Simulation summary

Sn3Ge4Si5 (space group Pm), neutral Si vacancy (site 5 of 5), 24-atom cell
functional: HSE06
calculated gap between filled and empty levels: 0.000 eV

PtAu (space group Cmmm), (100) surface, 8.3 Å film
functional: r2SCAN
mean distance to the nearest neighbour: 2.688 Å
distance between the film's outermost nuclei: 7.029 Å
shortest distance between two atoms: 2.612 Å